DFT results

Crystal, Space group, Case, Theory, Result
MoSSe, P63mc, +1.6% uniaxial strain along [1-100], TASK, calculated smallest direct gap 1.702 eV
MgHgZnS3, P3m1, -1.6% isotropic strain within the (0001) plane, DFT-LDA, volume 21 Å³/atom
Pr2CuS4, I4/mmm, -, MACE-MPA-0 (machine-learned potential), volume 22 Å³/atom
Ge7C, R3, -, DFT-LDA, density of states within about 0.2 eV of the Fermi level 0.208 states/eV per atom; shear modulus (Hill average) 47.28 GPa; Young's modulus (Hill average) 118.3 GPa; elastic constant C11 149.2 GPa; elastic constant C12 53.25 GPa; elastic constant C13 44.41 GPa
Pd3PtAl3Ge, R3, +1.6% biaxial strain in the (0001) plane, GGA-PBEsol, strain normal to the (0001) plane -1.370 %
Ru3Pt, Pm-3m, lattice parameters set to Fe3Pt values, GGA-PBEsol, density of states within about 0.2 eV of the Fermi level 0.834 states/eV per atom; mean Fermi velocity 7.116 10⁵ m/s; shear modulus (Hill average) 290.6 GPa; Young's modulus (Hill average) 739.2 GPa; elastic constant C11 813.7 GPa; elastic constant C12 402.5 GPa
Fe6PtCo, P4/mmm, -, EAM (force field), volume 11 Å³/atom
Fe2Ni, I4/mmm, pressurized to 4.5 GPa, r2SCAN meta-GGA, density of states within about 0.2 eV of the Fermi level 0.665 states/eV per atom; mean Fermi velocity 4.343 10⁵ m/s; spin polarisation near the Fermi level -58.48 %; largest spin moment on one atom 2.809 μB